gas-phase oxidative addition Ru(PhEt) + H2S → RuH(PhEt)(SH), PhEt: ethylbenzene; PBE0-D3(BJ)//ωB97X-D3(BJ) (ωB97X-V for some structures) (remark: the same calculation in ωB97M-V missed its lab check on activation energies; spin-contaminated); activation enthalpy at 298 K (from separated reactants, singlet path) -60.1 kJ/mol
V(N(CH3)2)4 + H → V(CH3NCH2)(N(CH3)2)3 + H2 in the gas phase; PBE0-D3(BJ)//ωB97X-D3(BJ) (remark: the same calculation in ωB97M-V missed its lab check on activation energies); activation enthalpy at 298 K (from separated reactants, triplet path) -6.8 kJ/mol
gas-phase reaction between Ti(CH3)Cl3 and atomic Cl yielding Ti(CH2)Cl3 and HCl by abstraction; PBE0-D3(BJ)//ωB97X-D3(BJ) (remark: the same calculation in ωB97M-V missed its lab check on activation energies; the saddle lies below the separated products); activation enthalpy at 298 K (from separated reactants, doublet path) -22.3 kJ/mol
gas-phase conversion of BCl(OH)2 to B(OH)3 via protonolysis by H2O with release of HCl; ωB97M-V//ωB97X-D3(BJ) (remark: this method missed its lab check on activation energies); activation enthalpy at 298 K (from separated reactants, singlet path) 45.1 kJ/mol
gas-phase abstraction Si(CH3)3(N(CH3)2) + O → Si(CH2)(CH3)2(N(CH3)2) + OH; r2SCAN-D4//ωB97X-D3(BJ) (remark: the same calculation in ωB97M-V missed its lab check on activation energies; the saddle lies below the separated products); activation enthalpy at 298 K (from separated reactants, triplet path) -33.3 kJ/mol
gas-phase reaction CuCl + GeH3 → Cu + GeH3Cl; PBE0-D3(BJ)//ωB97X-D3(BJ) (remark: the same calculation in ωB97M-V missed its lab check on activation energies); activation enthalpy at 298 K (from separated reactants, doublet path) -50.2 kJ/mol
vapor-phase reaction of the amidinate Ir(Me-amd)(CO) with CH3OH yielding IrH(Me-amd)(CH3O)(CO), Me-amd: N,N'-dimethylacetamidinate; PW6B95-D3(BJ)//ωB97X-D3(BJ) (remark: the same calculation in ωB97M-V missed its lab check on activation energies); activation enthalpy at 298 K (from separated reactants, singlet path) -40.3 kJ/mol
oxidative addition reaction RhCl3 + CH3CH2I → Rh(C2H5)Cl3I in the gas phase; CCSD(T)//ωB97X-D3(BJ) (remark: the same calculation in ωB97M-V missed its lab check on activation energies; a ground state's spin is unsure; backside and radical paths weren't searched; its basis overbinds saddles with such heavy atoms, so the barrier is probably too low); activation enthalpy at 298 K (from separated reactants, singlet path) 1.0 kJ/mol
gas-phase conversion of In(CH3)3 to In(CH3)2Br via protonolysis by HBr with release of CH4; r2SCAN-D4//ωB97X-D3(BJ) (remark: the same calculation in ωB97M-V missed its lab check on activation energies); activation enthalpy at 298 K (from separated reactants, singlet path) -14.8 kJ/mol
insertion channel of the gas-phase SiCl2 + RhH(CO)4 reaction leading to Rh(SiHCl2)(CO)4; r2SCAN-D4//ωB97X-D3(BJ) (remark: the same calculation in ωB97M-V missed its lab check on activation energies); activation enthalpy at 298 K (from separated reactants, singlet path) 36.7 kJ/mol
the gas-phase insertion Sn(CH3)4 + SiF2 → Sn(SiF2CH3)(CH3)3; PBE0-D3(BJ)//ωB97X-D3(BJ) (remark: the same calculation in ωB97M-V missed its lab check on activation energies); activation enthalpy at 298 K (from separated reactants, singlet path) 57.5 kJ/mol
SiHCl3 + In(CH3)3 → SiHCl2CH3 + In(CH3)2Cl (gas-phase ligand exchange); r2SCAN-D4//ωB97X-D3(BJ) (remark: not checked against measurements); activation enthalpy at 298 K (from separated reactants, singlet path) 68.3 kJ/mol